[PBE] monoclinic CdHg₅Te₆ (C2): volume = 33.6 Å³/atom
[PBE] rhombohedral ScGaN₂ (R-3m): lowest optical phonon at the zone centre (negative if imaginary) = 125.4 cm⁻¹, mean electronic relative permittivity = 9.075
[r2SCAN] tetragonal ScAlN₂ (P-4m2): calculated smallest direct gap = 3.366 eV
[r2SCAN] trigonal InGaAl₂P₄ (P3m1), +3% biaxial strain in the (0001) plane: energy relative to the unstrained cell = 21.33 meV/atom, mean in-plane stress, positive in tension = 5.042 GPa
[PET-OMat-S (machine-learned potential)] cubic Ru₄AlGaO₈ (F-43m): shear modulus (Hill average) = 32.45 GPa, Young's modulus (Hill average) = 92.15 GPa, elastic constant C11 = 300.2 GPa, elastic constant C12 = 137.0 GPa, elastic constant C44 = 15.52 GPa, Poisson's ratio (Hill average) = 0.420
[PBEsol] orthorhombic zinc germanium nitride: calculated smallest direct gap = 1.642 eV; vs lab value: band gap = 3.4 eV (photoluminescence)
[LDA] trigonal SnSi₅ (P3m1): formation energy = 0.11 eV/atom
[PBEsol] hexagonal zinc telluride (P6₃mc), at 4 GPa: calculated smallest direct gap = 1.581 eV; vs lab value: ZnTe (F-43m) at ambient pressure: band gap = 2.26 eV (bulk)
[PBE+U] 8H-ZnS (P63mc): calculated smallest direct gap = 2.355 eV; vs lab value: band gap = 3.83 eV (8H)
[PBEsol] Fe6CoNi5 (P4/mmm): lattice constant a = 3.511 Å, lattice constant c = 10.49 Å, density = 8.825 g/cm³, mean distance to the nearest neighbour = 2.475 Å
[r2SCAN] monoclinic Ga₃AlN₄ (Pm), Pm order with 38% unlike pairs (remark: doubtful: it includes the strain energy of another functional's geometry): formation energy = -0.85 eV/atom
[LDA] A15 V₃As (Pm-3n), +1.5% biaxial strain in the (110) plane: energy relative to the unstrained cell = 7.022 meV/atom, mean in-plane stress, positive in tension = 5.950 GPa
[LDA] AlGaP₂S₆, 2D sheet: calculated band gap = 1.40 eV
[MACE-MPA-0 (machine-learned potential)] H2CdTiO4 (Pm): volume = 10.0 Å³/atom
[HSEsol] monoclinic AuGaCl₄ (C2/m): calculated band gap = 2.29 eV
[r2SCAN] Al4AsN3 (Cm): lattice constant a = 12.17 Å, lattice constant b = 3.327 Å, lattice constant c = 5.755 Å, density = 3.592 g/cm³, mean distance to the nearest neighbour = 1.969 Å, β of the conventional cell = 116.8 °